| Crystal | Symmetry | System | Theory | Remark | Result |
|---|---|---|---|---|---|
| AlRu | #221 | random substitution of aluminum by zirconium, 6.1 per 100 lattice sites, or 12% of the Al sites, atoms at rest, averaged over directions | PBEsol + Kubo-Greenwood | - | residual electrical resistivity 25.4 μΩ cm; ρ_res/c (c = defect concentration) 4.1 μΩ cm per % of sites |
| hydroxyl-terminated α-Al₂O₃(0001), 15.3 bridging OH per nm² | - | reaction O-WCl4* + H2O → O-WCl3(OH)* + HCl (co-reactant's ligand exchange; following O-H* + WCl5 → O-WCl4* + HCl; the grafted W is bonded to one O of the surface), 1.37 nm² cell | RPBE//r2SCAN+rVV10 | not checked against measurements | adsorption energy before reaction (negative if bound) -0.25 eV; net reaction energy including product desorption, from separated reactants to separated products 0.21 eV; energy change from the separated reactants to the separated products, at the energetically preferred site found 0.64 eV; energy change from separated reactants to products still adsorbed on the surface 0.03 eV; ΔE_des of the gaseous product 0.19 eV |
| gas-phase ligand exchange PtH2(MeCp)(CH3) + AlH3 → PtH3(MeCp) + AlH2(CH3) | - | - | transition-state theory with Eckart tunneling on r2SCAN-D4//ωB97X-D3(BJ) | not checked against measurements; part of the path wasn't followed, so the barrier may be higher | log₁₀ of the rate coefficient in cm³ molecule⁻¹ s⁻¹ at 100 °C in the high-pressure limit -15.6; log₁₀ of the rate coefficient in cm³ molecule⁻¹ s⁻¹ at 200 °C in the high-pressure limit -15.2; log₁₀ of the rate coefficient in cm³ molecule⁻¹ s⁻¹ at 300 °C in the high-pressure limit -14.9; log₁₀ of the rate coefficient in cm³ molecule⁻¹ s⁻¹ at 400 °C in the high-pressure limit -14.6 |
| isolated slab with 2 metal-atom layers built from bulk non-polar Pbcn Hf₀.₅Zr₀.₅O₂ in the (111) orientation | - | indexed on a 4.9 × 5.7 × 5.2 Å cell, Hf and Zr in alternate planes, bare | LDA on r2SCAN+rVV10 geometries | not checked against measurements; it may have no barrier to the lower form; only metastable | surface energy σ (mean of both faces) 1.47 J/m²; abs(E_vac(top face) − E_vac(bottom face)) 0.20 eV |
| the reaction AlH2(Cp)* → AlH2* + (Cp)* on Al-terminated D023-ZrAl3(110) | - | - | harmonic transition-state theory on rev-vdW-DF2 | this method missed its lab check on barriers | log10 k_fwd (s⁻¹) at 200 °C 6.8; log10 k_fwd (s⁻¹) at 300 °C 7.9; log10 k_fwd (s⁻¹) at 400 °C 8.7; log10 kb (s⁻¹ per site, unit coverages) at 300 °C 10.6; common logarithm of the reaction probability per molecule striking the surface from the gas at 300 °C 0.0 |
| CuAu-I ordered GaInAs₂ | #115 | Sb dopant on a Ga site, net spin 0 μB at charge +2 and 1 μB at charge +1 | DD-r2SCAN | such values missed their lab check | 0 K emission peak width (FWHM) for capture of a VBM hole by the +1 charge state 0.13 eV |
| the Σ3 (111)[1-10] symmetric tilt grain boundary in fcc Au | - | pulled along its normal at 0 K with the lateral lattice held, 12-site bicrystal 2.9 Å across at its narrowest with boundaries 14 Å apart, 450 eV cutoff, strain counted from the clean bicrystal's length, tension positive | RPBE | not fully relaxed | σn at ε = 15% 5.9 GPa; σn at ε = 18% 5.3 GPa; σn at ε = 21% 5.4 GPa |
| the gas-phase oxidative addition MoCp2 + GeH4 → MoH(GeH3)Cp2 | - | - | ωB97M-V//ωB97X-D3(BJ) | spin-contaminated | quantum tunnelling correction factor at 100 °C from the Eckart model for the singlet pathway's highest transition state 1; quantum tunnelling correction factor at 200 °C from the Eckart model for the singlet pathway's highest transition state 1; quantum tunnelling correction factor at 300 °C from the Eckart model for the singlet pathway's highest transition state 1; quantum tunnelling correction factor at 400 °C from the Eckart model for the singlet pathway's highest transition state 1 |
| Pd2Si | P-62m | Re on Pd's site, the lowest of the inequivalent sites | r²SCAN | - | partial charge on rhenium from Bader analysis -0.14 e; atomic magnetic moment of rhenium 0 Bohr magnetons; relaxation volume 2.3 Å3; minimum Re-Si distance 2.48 Å; minimum Re-Pd distance 2.87 Å |
| reaction 1/3 [CuCl]3(g) + 1/2 CH3CH(CH3)OH(g) → Cu(s) + 1/2 CH3C(CH3)O(g) + HCl(g) | - | - | rev-vdW-DF2 | this method missed its lab check, putting depositions too far uphill | ZPE-uncorrected reaction energy (electronic energies only) 0.13 eV; Gibbs reaction energy at 200 °C, all gases at 1 bar each -0.40 eV; Gibbs reaction energy at 300 °C, all gases at 1 bar each -0.49 eV; Gibbs reaction energy at 400 °C, all gases at 1 bar each -0.58 eV |
| amorphous ternary oxide containing gallium and zinc in a mole ratio of 1 to 1 | - | O atom (neighbours Ga at 1.99 Å (which has 5 O), Zn at 2.00 Å (6 O), Zn at 2.04 Å (4 O), Ga at 2.05 Å (5 O)), defect-free, quenched sample 4, 1 eV broadening, energy scale calibrated to ZnO's measured peak | LAK with a full core hole on r2SCAN geometries | such values missed their lab check; a learned potential made the glass | rising-edge energy at 0.25 Mb in the O K-edge absorption spectrum 532.07 eV; E_centroid (O K-edge XAS, 528–548 eV) 538.93 eV; O K-edge XAS peak position (1st of 2 peaks) 533.7 eV; O K-edge absorption peak energy (2nd of 2 peaks) 539.8 eV |
| C-substituted GaP (F-43m, 3.12% C occupancy on the P site, 7.7×10²⁰ cm⁻³) | - | periodic array of neutral dopants, at the undoped r2SCAN lattice, no spin-orbit coupling | HSE06 on r2SCAN geometries | this method missed its lab check | theoretical Δ(EC − EV) on doping for the host-like band edges -0.022 eV |
| Si-terminated HfSi(210) (lattice constants b < c < a) with adsorbed SiFI₃ | - | - | detailed balance with unit sticking on r2SCAN+rVV10//rev-vdW-DF2 | the same calculation in rev-vdW-DF2 missed its lab check on binding energies; an adsorbate has partly split; some starts fell apart, so it may be short-lived | log10 k_des (s⁻¹) at 200 °C -10.8; log10 k_des (s⁻¹) at 300 °C -6.1; log10 k_des (s⁻¹) at 400 °C -2.8 |
| amorphous ternary oxide containing gallium and zinc in a mole ratio of 1 to 5 | - | O atom (neighbours Zn at 1.93 Å (which has 4 O), Zn at 1.97 Å (4 O), Zn at 2.02 Å (4 O), Zn at 2.05 Å (4 O)), defect-free, quenched sample 2, 1 eV broadening, energy scale calibrated to ZnO's measured peak | LAK with a full core hole on r2SCAN geometries | not checked against measurements; a learned potential made the glass | O K-edge absorption cross section at the 1st of 2 peaks 1.26 Mb; σ_peak (O K-edge, 2nd of 2 peaks) 0.40 Mb |
| amorphous SiO2 with 4.1 Si-CH3 per nm² | - | one impact of a neutral 25 eV Kr atom, incident along the normal, on a line that passes 0.98 Å from H 1.2 Å above the top and 1.54 Å from H 1.4 Å above the top, slab at 0 K, depths below the host's highest atom, negative above it | r2SCAN molecular dynamics | the total energy wasn't well conserved; one trajectory, not a mean; a learned potential made the glass | E_kin of the slab at 1.3 fs 0.00 eV; E_kin of the slab at 10.3 fs 0.01 eV; E_kin of the slab at 19.3 fs 0.21 eV; E_kin of the slab at 28.3 fs 1.17 eV; E_kin of the slab at 35.8 fs 2.61 eV; E_kin of the slab at 38.8 fs 3.47 eV |
| gas-phase ion-pair formation e⁻ + MnCp(C2Me2)(CO) → MnCp(CO)⁻ + MeC≡CMe⁺ + e⁻ | - | C2Me2: 2-butyne | B2GP-PLYP-D3(BJ)//ωB97X-D3(BJ) | not checked against measurements; a ground state's spin is unsure; spin-contaminated | thermochemical onset at 0 K 10.20 eV |
| additional C atom in a-Ti₃₅Al₁₅N₅₀ | - | in one cell, at the most stable site, with nearby atoms Ti 1.95, Al 1.97, Ti 2.08, Ti 2.22, Ti 2.32, Ti 2.48 Å away | r²SCAN | a learned potential made the glass | C net atomic charge (Bader partitioning) -2.12 e; estimated carbon partial volume v_C 4.6 Å3; shift in the cell's net magnetic moment on C addition 0.75 Bohr magnetons; max. host atom displacement (Ti moves most) 1.22 Å |
| atomic Ir adsorbed on Al/Ir-terminated IrAl(110) precovered with 6.8 Al(CH3) per nm² | - | 1.02 nm² cell | optB88-vdW//rev-vdW-DF2 | the same calculation in rev-vdW-DF2 missed its lab check on clean surfaces; the layer rearranges into a higher form than its reference, and a lower one may exist | E_f vs. bulk Ir -0.53 eV; change in adsorption energy relative to the clean surface (positive = weaker binding) -2.09 eV |
| elementary step Si(CH₃)₂(CHCH₂)* → Si(CH₃)₂* + CH₂CH* over Al/Cu-terminated η2-CuAl(001) with lattice axes ordered b < c < a | - | - | RPBE//rev-vdW-DF2 | not checked against measurements | reaction energy for separately adsorbed reactants and products 0.69 eV |
| Te diffusion in fcc Rh (bulk) | - | - | RPBE | the same calculation in r2SCAN missed its lab check | overall diffusion activation energy (migration plus any defect formation) 2.91 eV |
| S-adsorbed TiN(100) (θ = 5.6 S/nm², initially adsorbate-free surface) | - | 0.71 nm² cell | r2SCAN+rVV10 | a rebuilt layer, which a real surface needn't reach; from a provisional projection | mean S-Ti ICOHP for added S bonded to 2 Ti -4.00 eV; mean S-Ti bond order (ICOBI) for added S bonded to 2 Ti 0.98 |
| wurtzite ZnO | - | Au in an interstitial position, in the lowest form on its migration path | HSE06 | a rival form or path lies close; not checked against measurements | defect relaxation volume in charge state +1 at EF = E_VBM 22.6 Å3; charge-state +1 relaxation volume, Fermi level pinned to the conduction band edge 25.2 Å3 |
| amorphous In-Ga-Zn-O (In:Ga:Zn = 1:4:1) | - | O atom (bonded to 1 In, 1 Ga and 2 Zn at 1.88 to 2.29 Å), defect-free, quenched sample 3 | LAK on r2SCAN geometries | such values missed their lab check; a learned potential made the glass | electric quadrupole coupling constant C_Q of the O-17 nucleus 2.52 MHz |
| bare β-Si3N4(0001) | - | band of the rock of CH3 bonded to C (mixed with the rock of CH3 bonded to N; rock of CH2 bonded to C and N; the highest in wavenumber of 3 such; 2 modes per cell) at the reacting site after the step Hf(NEtMe)4 → Hf(NEtMe)3* + NEtMe*, 1.5 nm² cell | PBEsol | not checked against measurements; the product may have lower forms; rough, from few k-points | sum of the two in-plane components of the infrared intensity per cell 130 km/mol |